DFT results

Within r2SCAN, the (011) surface of orthorhombic Mo4Ni3Si5 (molybdenum nickel silicide) (Amm2) (non-spin-polarized) is found to have a surface formation energy of 1.9 J m-2.
The (11-21) surface of BaMgO2 (P3121) was studied in r2SCAN, where its surface formation energy equals 1.1 J m-2.
Within PBEsol, the (21-30) surface of CdPo (P63mc) is found to have a surface formation energy of 0.2 J m-2.
The (211) surface of Mg2CrO4 (Fd-3m) was studied in r2SCAN, where its surface formation energy equals 1.6 J m-2.
Within r2SCAN, the (110) surface of cubic Ti2Fe2C (titanium iron carbide) (Fd-3m) is found to have a surface formation energy of 2.5 J m-2.
Within r2SCAN, the (111) surface of monoclinic MnFeSi2 (manganese iron silicide) (P2_1) is found to have a surface formation energy of 2.0 J m-2.
Within r2SCAN+D4, the (010) surface of monoclinic As2TeSe2 (P2_1/c) is found to have a surface formation energy of 0.2 J m-2.
Within r2SCAN, the (110) surface of tetragonal CsTiS2 (cesium titanium sulfide) (I-4m2) is found to have a surface formation energy of 0.3 J m-2.
The (10-3) surface of monoclinic V6SiC3 (P2_1/m) was studied in r2SCAN, where its surface formation energy equals 2.4 J m-2.
The (10-2) surface of chondrodite Mg5Si2O8F2 (different surface termination) was studied in r2SCAN, where its surface formation energy equals 1.3 J m-2.
The (010) surface of monoclinic MgBeB4C4 (Cm) was studied in r2SCAN, where its surface formation energy equals 2.3 J m-2.
The (102) surface of tetragonal Co4(CN2)N3 (P-4m2) was studied in r2SCAN, where its surface formation energy equals 1.1 J m-2.